Simulation summary

r2SCAN+D3(BJ)-ATM run on C8H4Cl2N2 (C2/c) finished: mean electron effective mass = 3.86 m_e
DFT (r2SCAN) run on ZnSnPb2S4 (Pm), under 4 GPa finished: hole mass (harmonic mean over directions) = 0.452 m_e
hybrid DFT (HSE06) run on Na2MoF6 (P-31m), +0.75% biaxial strain in the (10-10) plane finished: largest spin moment on one atom = 1.737 μB
DFT (PBEsol) run on Ni2TaSi2 (I4/mmm) finished: bulk modulus = 218 GPa
N12 run on C16H10CdN4O2 (P-1) finished: hole mass (harmonic mean over directions) = 2.773 m_e
DFT (PBEsol) run on Au5Cu3 (I4mm) (remark: doubtful) finished: shear modulus (Hill average) = 30.64 GPa, Young's modulus (Hill average) = 86.75 GPa, Poisson's ratio (Hill average) = 0.416, longitudinal speed of sound in a polycrystal = 3.610 km/s, transverse speed of sound in a polycrystal = 1.372 km/s, elastic Debye temperature = 187.9 K
rev-vdW-DF2 run on BF2 (Fm-3m) finished: density of states within about 0.2 eV of the Fermi level = 0.720 states/eV per atom, mean Fermi velocity = 2.051 10⁵ m/s, energy relative to the P21/c structure = 2184 meV/atom
WC run on Al6Co5Pt (Cmmm) finished: net magnetic moment = 0.12 μB/atom
mTASK run on Ga3BP4 (I-42m), I-42m order finished: hole mass (harmonic mean over directions) = 0.263 m_e
DFT (PBEsol) run on SnSbO4 (I-4m2), in the unit cell of SnBiO4 finished: calculated band gap = 0.00 eV
DFT (r2SCAN) run on TiCuInCl6 (P312), +0.75% biaxial strain parallel to (0001) finished: volume = 26.4 Å³/atom
hybrid DFT (HSE06) run on Al5GaN5Sb (P3m1), +1.5% biaxial strain parallel to (0001) finished: calculated band gap = 0.00 eV
DFT (r2SCAN) run on VTiTa2C3 (Cm) finished: formation energy = -0.81 eV/atom
TPSS run on Co3Ti3GeSi2 (P-6), uniaxial strain ε = -1.5% along [0001] finished: calculated band gap = 0.00 eV
TM run on Ir3Ca2As4 (P4mm), uniaxial strain ε = +1.5% along [001] (remark: doubtful) finished: density of states within about 0.2 eV of the Fermi level = 0.410 states/eV per atom
PET-MAD-S 1.6 (machine-learned potential) run on Hf2CS (P6_3/mmc), in the unit cell of Hf2CSe finished: bulk modulus = 137 GPa
DFT (r2SCAN) run on PbPd5As (P4/mmm) finished: density = 11.48 g/cm³, mean distance to the nearest neighbour = 2.606 Å, lattice constant a = 4.042 Å, lattice constant c = 7.208 Å, mean distance from the As site to its 8 nearest neighbours = 2.504 Å
DFT (r2SCAN) run on Ni4ScAs2 (P4_2/mnm) finished: formation energy = -0.63 eV/atom
r2SCAN+D3(BJ) run on LaFCl2 (R3m) finished: hole mass (harmonic mean over directions) = 1.140 m_e
WC run on Ag2Nb (Immm) finished: density of states within about 0.2 eV of the Fermi level = 0.483 states/eV per atom, mean Fermi velocity = 3.931 10⁵ m/s
hybrid DFT (HSE06) run on TlHgCsCl6 (P312), +3% [11-20] uniaxial strain, lateral dimensions fixed finished: calculated smallest direct gap = 3.285 eV, energy relative to the unstrained cell = 1.796 meV/atom, uniaxial stress, positive in tension = 0.652 GPa
DFT (PBEsol) run on Sr2PtCu (P63/mmc) finished: volume = 31.0 Å³/atom
DFT (PBEsol) run on BiCoTi (F-43m) finished: elastic constant C44 = 48.40 GPa, Poisson's ratio (Hill average) = 0.310, longitudinal speed of sound in a polycrystal = 4.675 km/s, transverse speed of sound in a polycrystal = 2.451 km/s, elastic Debye temperature = 314.1 K
DFT (r2SCAN) run on RhSi2 (Fm-3m) finished: bulk modulus = 173 GPa